* Rb2Cu2STe in Amm2, -3% uniaxial strain along [010]: DD-RSH-CAM calculated band gap 3.4 eV
* Ti₅TaSb₂ in P4̄m2, uniaxial ε_[001] = +2%, ε_⊥ = 0: r2SCAN energy relative to the unstrained cell 4.611 meV/atom, uniaxial stress, positive in tension 4.332 GPa